Computed values

compound; space group; case; functional; remark; result
surface reaction MoF₅* + Zn* ⟶ MoF₄* + ZnF* on the Mo(110) slab; -; -; RPBE//rev-vdW-DF2; only an estimate, as no saddle converged; reaction barrier referenced to the separately adsorbed reactants 0.71 eV
SiOCH model surface of methylated a-SiO₂ (2.8 Si-CH₃/nm², 1.4 OH/nm²); -; "reaction [C4H10O3P]* + Ru(chd)(CO)3 → [C4H10O3P]Ru(chd)(CO)2* + CO (Ru(chd)(CO)3 = tricarbonyl(1,3-cyclohexadiene)ruthenium) at a full inhibitor layer of butylphosphonic acid (bound by BuPO3H2 + OH* → PC4H10O3* + H2O; 0.7 per nm²), 1.45 nm² surface unit cell, gas-phase pressure of 10 Pa"; transition-state theory on optB88-vdW//r2SCAN+rVV10; "not checked against measurements; an unconfirmed saddle; one patch of a glass that a learned potential made; the slab may have a lower form; with estimated vibrations"; "Arrhenius activation energy of the reaction from the adsorbed state at 250 °C 2.37 eV; common logarithm of the forward reaction rate coefficient (per second, from the adsorbed state) at 250 °C -11.3; log10 of the rate constant of the reverse reaction in s⁻¹ at 250 °C 3.3; lg of the reactive collision probability at the surface at 250 °C -21.9"
free-standing α-Al₂O₃(11-20) slab (corundum, R-3c) with 8 cation layers; -; indexed with a = 4.8 Å, b = 4.8 Å, c = 13.0 Å, no adsorbates; r2SCAN+rVV10; not checked against measurements; "average Bader charge per cation in cation layer 1 from each surface, both sides averaged 2.50 e; average Bader charge per cation in cation layer 2 from each surface, both sides averaged 2.52 e; average Bader charge per cation in cation layer 3 from each surface, both sides averaged 2.52 e; average Bader charge per cation in cation layer 4 from each surface, both sides averaged 2.52 e"
ordered Hf₀.₅Zr₀.₅O₂; Pc, monoclinic; V_{O}–Hᵢ pair, chemically ordered alloy, most stable configuration at every charge state; DFT-HSE06; "the supercell may bias an open shell's anisotropy; not checked against measurements"; "(-2/-3) charge transition level above the VBM at -1.5% hydrostatic volume change 5.437 eV; (-2/-3) charge transition level above the VBM at +1.5% hydrostatic volume change 5.379 eV; thermodynamic transition level ε(-2/-3) relative to the valence band maximum under -2% biaxial strain in the (001) plane 5.465 eV; (-2/-3) charge transition level above the VBM at -1% strain under uniaxial stress along [100] 5.354 eV; (-2/-3) charge transition level above the VBM at +1% strain under uniaxial stress along [100] 5.447 eV"
gas-phase abstraction Ni(acac)2 + H → Ni(CH3C(O)CHC(CH2)O)(acac) + H2; -; acac: acetylacetonate; transition-state theory with Eckart tunneling on r2SCAN-D4//ωB97X-D3(BJ); "not checked against measurements; a ground state's spin is unsure"; "log10 of the high-pressure-limit rate constant (cm³ molecule⁻¹ s⁻¹) at 100 °C -11.1; log10 of the high-pressure-limit rate constant (cm³ molecule⁻¹ s⁻¹) at 200 °C -11.0; log10 of the high-pressure-limit rate constant (cm³ molecule⁻¹ s⁻¹) at 300 °C -10.9; log10 of the high-pressure-limit rate constant (cm³ molecule⁻¹ s⁻¹) at 400 °C -10.9"
OH- and NH-terminated β-Si₃N₄(0001) (6.0 OH/nm², 6.0 NH/nm²); -; tetrakis(tert-butoxo)hafnium adsorbed, in-plane cell area 1.50 nm²; transition-state theory on rev-vdW-DF2//r2SCAN+rVV10; "not checked against measurements; the slab has a lower form"; log10 of the first-order rate constant for molecular desorption in s⁻¹ at 150 °C 12.4
acetylacetone (enol) adsorbed on Ge(100)-(2×1), with one OH and one H on each dimer, and every OH on the same side of the row; -; 0.78 intact molecules per nm²; r2SCAN+rVV10; -; "Bader charge on the adsorbate (net, positive for electron loss) 0.01 e; adsorbate-induced shift of the vacuum level -0.55 eV"
the gas-phase reaction MoOCl4 + SiH(OSiH3)3 → MoO(Si(OSiH3)3)Cl3 + HCl; -; "second reactant: a molecular model of a hydride; surface modeled: silica"; PW6B95-D3(BJ)//ωB97X-D3(BJ); "not checked against measurements; a species has a lower, rearranged form"; reaction enthalpy ΔHr (298 K) 16.7 kJ mol⁻¹
the gas-phase ion-pair formation e⁻ + GeMe(OH) → Ge(OH)⁺ + CH3⁻ + e⁻; -; -; r2SCAN-D4//ωB97X-D3(BJ); not checked against measurements; thermochemical threshold at 0 K 9.70 eV
bare monoclinic HfO2(-111); -; ordered monolayer of the thiol C18H38S (R-SH → RS* + H*, R = octadecyl, H* on a surface anion), 2.29 molecules per nm², 1 per cell; optB88-vdW on rev-vdW-DF2 geometries; "this kind of calculation missed its lab check; such changes were mostly too negative"; work function change upon coating (vacuum level shift, no band bending) -0.88 eV
H₂ adsorbed on O-precovered Rh(111) with 11.9 O atoms per nm²; -; slab cell with a surface area of 1.01 nm²; optB88-vdW//rev-vdW-DF2; the same calculation in rev-vdW-DF2 missed its lab check on clean surfaces; surface binding energy of the adsorbate, Eb (negative if bound) -0.07 eV
F-for-O substitution in amorphous In-Ga oxide with 1 In to every 2 Ga; -; at the oxygen site with four gallium nearest neighbours at 1.88, 1.94, 2.03 and 2.07 Å prior to defect formation; HISS; "a learned potential made the glass; not checked against measurements; one site in one model"; "V_O filling energy per ½F₂ (charge 0 vacant, +1 occupied, εF at the CBM, negative if energy is released) -4.07 eV; V_O filling energy per ½F₂ (charge +2 vacant, +1 occupied, εF at the CBM, negative if energy is released) -4.88 eV"